Calculated properties

bare β-Ga2O3 (010) surface, surface Ga atom (bonded to 5 O, and to O of the adsorbate; 1.6 Å below the adsorbate-free surface's top heavy atom) beside intact adsorbed acetic acid, adsorbed at a surface density of 0.73 × 10¹⁴ per cm² / r²SCAN ΔSCF on r²SCAN+rVV10 geometries (remark: its lab check passed, but had no case like this; the surface is metastable, as it has a lower form; its calibration, in a metal, may not carry over; at best metastable, as a reacted form is lower; a bond of the surface opens) / core-level Ga 2p3/2 binding energy (from the vacuum level of the adsorbate-free surface, calibrated to one measured line) 1123.15 eV
bare GaN(10-10) surface, surface Ga atom (bonded to 3 N, and to Cl of the adsorbate; 0.1 Å below the adsorbate-free surface's top heavy atom) beside intact adsorbed SiMe3Cl, adsorbed at a surface density of 1.01 × 10¹⁴ per cm² / PBEsol ΔSCF on r²SCAN+rVV10 geometries (remark: its lab check passed, but had no case like this; its calibration, in a metal, may not carry over; at best metastable, as a reacted form is lower) / core-level Ga 2p3/2 binding energy (from the vacuum level of the adsorbate-free surface, calibrated to one measured line) 1122.01 eV
bare GaAs(110) surface, surface Ga atom (bonded to 3 As, and to O of the adsorbate; 0.3 Å below the adsorbate-free surface's top heavy atom) beside the adsorbed product of the step MeOH → OMe* + H* (MeOH dissociates at a bond to H), adsorbed at a surface density of 0.74 × 10¹⁴ per cm² / r²SCAN ΔSCF on r²SCAN+rVV10 geometries (remark: its lab check passed, but had no case like this; its calibration, in a metal, may not carry over; the product may have lower forms) / core-level Ga 2p3/2 binding energy (from the vacuum level of the adsorbate-free surface, calibrated to one measured line) 1121.61 eV